- FeCu3 (I4/mmm), on the lattice of FeIr3: HSE03 DOS near E_F (about ±0.2 eV) 0.243 states/eV per atom, DOS spin polarization near E_F 5.14 %, largest single-site spin moment (m_max) 3.557 μB
- LaMnAl6 (P4/mmm): r2SCAN DOS near E_F (about ±0.2 eV) 0.325 states/eV per atom, DOS spin polarization near E_F -30.18 %, polycrystalline shear modulus in the Voigt-Reuss-Hill approximation 42.40 GPa, Young's modulus (Voigt–Reuss–Hill average) 107.6 GPa, C11 140.3 GPa, C12 30.27 GPa
- Ti4IrNi3 (R-3m), +1.6% biaxial strain in the (0001) plane: r²SCAN+rVV10 DOS near E_F (about ±0.2 eV) 1.177 states/eV per atom, ΔE vs. the undeformed cell 5.472 meV atom⁻¹, average in-plane normal stress (+ tensile, − compressive) 4.055 GPa
- Na3WO4 (I-42m): LAK (remark: doubtful: a missing or small moment may come from starting with too little spin, or none) DOS near E_F (about ±0.2 eV) 0.483 states/eV per atom
- InP3N4 (Cm): r²SCAN-L DOS near E_F (about ±0.2 eV) 0.096 states/eV per atom
- CoPd2 (Immm), +2.25% biaxial strain in (001), no Poisson relaxation: MS-B86bl DOS near E_F (about ±0.2 eV) 0.573 states/eV per atom, mean magnitude of the group velocity on the Fermi surface 5.119 10⁵ m/s, DOS spin polarization near E_F -48.31 %, largest single-site spin moment (m_max) 2.214 μB
- PtAg (R-3m), at 5 GPa: vdW-DF-cx DOS near E_F (about ±0.2 eV) 0.692 states/eV per atom, mean magnitude of the group velocity on the Fermi surface 5.232 10⁵ m/s
- Cr2PdTe6 (P-31m), under 2 GPa: HSE06 DOS near E_F (about ±0.2 eV) 0.278 states/eV per atom, DOS spin polarization near E_F 12.99 %, largest single-site spin moment (m_max) 3.097 μB
- CoCuO4 (Cmmm): r2SCAN DOS near E_F (about ±0.2 eV) 0.425 states/eV per atom, DOS spin polarization near E_F -55.06 %, largest single-site spin moment (m_max) 1.013 μB
- Mg4ScAg5 (P4/mmm): PBEsol DOS near E_F (about ±0.2 eV) 0.410 states/eV per atom
- Mo2As3 (C2/m), biaxial ε_∥ = -1.6%, (001) plane: HSE06 DOS near E_F (about ±0.2 eV) 0.250 states/eV per atom
- La4SnAsTe2 (P2/m): BEEF-vdW DOS near E_F (about ±0.2 eV) 0.408 states/eV per atom
- Zn4Cu3 (I4/mmm), +1.5% uniaxial strain along [110]: r2SCAN DOS near E_F (about ±0.2 eV) 0.216 states/eV per atom, ΔE vs. the undeformed cell 1.570 meV atom⁻¹, uniaxial stress σ (positive in tension) 2.591 GPa
- V5Al4 (I4/mmm): r2SCAN DOS near E_F (about ±0.2 eV) 0.527 states/eV per atom
- CoPd (R-3m), under 10 GPa: r2SCAN DOS near E_F (about ±0.2 eV) 0.977 states/eV per atom, mean magnitude of the group velocity on the Fermi surface 3.957 10⁵ m/s, DOS spin polarization near E_F -74.84 %, largest single-site spin moment (m_max) 2.055 μB; vs expt.: CoPd (phase not stated) at ambient pressure: ordered moment = 1.97 μB (for Co, neutron diffraction)
- YAuZn4 (F-43m): r²SCAN+rVV10 DOS near E_F (about ±0.2 eV) 0.490 states/eV per atom